Ni6Pd2Sn3Sb (Pmm2), +1% uniaxial strain along [001], other dimensions held
functional: rMS-RPBEl
N(E) within ~0.4 eV of EF: 0.660 states/eV per atom

Sc2AlInS6 (No. 8), at the lattice parameters of Sc2AlInSe6
functional: HSE06+D3(BJ)
calculated bandgap energy: 2.1 eV

Hf2TaPtS8 (P3m1)
functional: rVV10
atomic volume: 21 Å³/atom

Cd2GeSiAs4 (I-42m)
functional: MS0
N(E) within ~0.2 eV of EF: 0.126 states/eV per atom

ZnO (R3m), -3% biaxial strain in the (10-10) plane
functional: r²SCAN
calculated lowest direct bandgap: 1.143 eV
lab value: unstrained ZnO (wurtzite, P63mc): band gap 3.4 eV (300 K)

CsMoBr6 (No. 166)
functional: GGA-PBEsol
ΔEf: -1.0 eV per atom

Ni3Au2AgPb2 (No. 38)
functional: r²SCAN
N(E) within ~0.2 eV of EF: 0.634 states/eV per atom

Pd4AuCuSn2 (No. 47), biaxial ε∥ = -1.5%, (001) plane
functional: GGA-PBEsol
lowest zone-center optical phonon frequency (negative if imaginary): 54.58 cm^-1